First-principles data

Cu₃O₁₂Ru₂Ta₂ (space group No. 201) by r²SCAN+U → bulk modulus B 233 GPa